Computed values

* NiCu4Zn (space group Pmma), (113) slab: DFT (r2SCAN) adsorption energy of the undissociated H2 molecule with the r²SCAN meta-GGA -0.45 eV
* Ba4Ir2O9 (space group P-3m1), (01-12) slab: DFT (r2SCAN) adsorption energy of the undissociated H2 molecule with the r²SCAN meta-GGA -0.12 eV
* NaYSiO4 (space group Pnma), (010) slab: DFT (r2SCAN) adsorption energy of the undissociated H2 molecule with the r²SCAN meta-GGA -0.22 eV
* NbGaGe (space group Cmcm), (131) slab: DFT (r2SCAN) adsorption energy of the undissociated H2 molecule with the r²SCAN meta-GGA -0.61 eV
* Y4Sb3O (space group P4/nmm), (001) slab: DFT (r2SCAN) adsorption energy of the undissociated H2 molecule with the r²SCAN meta-GGA -0.20 eV
* Bi2CoIrSe2 (space group P212121), (001) surface: DFT (r2SCAN) adsorption energy of the undissociated H2 molecule with the r²SCAN meta-GGA -0.49 eV
* Rh4Zr3Te4 (space group P-43m), (110) slab: DFT (r2SCAN) adsorption energy of the undissociated H2 molecule with the r²SCAN meta-GGA -0.65 eV
* Ag2CrS2F (space group P-3m1), (10-12) surface: DFT (r2SCAN) adsorption energy of the undissociated H2 molecule with the r²SCAN meta-GGA -0.09 eV
* Sc2GeS4 (space group Fd-3m), (111) slab: DFT (r2SCAN) adsorption energy of the undissociated H2 molecule with the r²SCAN meta-GGA -0.24 eV
* MoGaAl (space group Cmcm), (010) slab: DFT (r2SCAN) adsorption energy of the undissociated H2 molecule with the r²SCAN meta-GGA -0.60 eV
* ordered Hf0.5Zr0.5O2 (space group P2/c), (11-1) slab: DFT (r2SCAN) adsorption energy of the undissociated H2 molecule with the r²SCAN meta-GGA -0.26 eV
* K6Bi2O (space group C2/m), (100) slab: DFT (r2SCAN) adsorption energy of the undissociated H2 molecule with the r²SCAN meta-GGA -0.06 eV